First-principles data

According to r2SCAN, SrVAsO6 (space group P-31c, #163) has a bulk modulus K of 117 GPa.
According to r2SCAN, AgGa2Al2 (space group R-3m) has an optical dielectric constant (real part, 633 nm) of -53 and an imaginary permittivity ε″ at 633 nm of 24.
At the r2SCAN level, Lu3TaO7 (space group C2221, #20) shows a mean Bader atomic volume of lutetium of 12.0 Å3, a mean Bader atomic volume of tantalum of 8.9 Å3 and a mean Bader atomic volume of oxygen of 13.6 Å3.
In the lab, Mg2(PO4)(OH)·3H2O (P21/c) shows a refractive index of 1.542 (kovdorskite, at 589 nm, single value given for monoclinic crystal). At the r2SCAN shifted to the HSE06 gap level, kovdorskite (Mg2(PO4)(OH)·3H2O) shows a RI (long-wavelength limit) of 1.53, an electronic contribution to the dielectric constant of 2.35, a refractive index n (λ = 589 nm) of 1.54, a Δn (long-wavelength limit) of 0.027, a Δn(589 nm) of 0.026 and a constringence of 86.
At the r2SCAN level, Sc2Ni3Rh3 (space group Pmmm, #47) shows a Sc magnetic moment of -0.08 μ_B.
According to r2SCAN+rVV10, NH4V3O8 (space group P21/m, #11) has an electric field gradient Vzz at N of -0.77 ×10²¹ V/m², an EFG asymmetry (N) of 0.68, an abs(CQ) for N of 0.380 MHz and a highest N NQR frequency of 0.350 MHz.
At the r2SCAN+rVV10 level, La4CBi2 (space group I4/mmm) shows an absorptive part of the interband relative permittivity at 0.5 eV of 32, an absorptive part of the interband relative permittivity at 0.75 eV of 17, an absorptive part of the interband relative permittivity at 1 eV of 8.9, an absorptive part of the interband relative permittivity at 1.25 eV of 6.8, an absorptive part of the interband relative permittivity at 1.5 eV of 6.1 and an absorptive part of the interband relative permittivity at 2 eV of 9.4.
According to r2SCAN, SrCaMg2Sn2 (space group P3m1) has a number of 5s electrons per tin atom in filled states of 1.7, a centre of gravity of the occupied Sn 5s states with respect to the Fermi energy of -7.53 eV, a number of 5p electrons per tin atom in filled states of 4.4 and a centre of gravity of the occupied Sn 5p states with respect to the Fermi energy of -2.03 eV.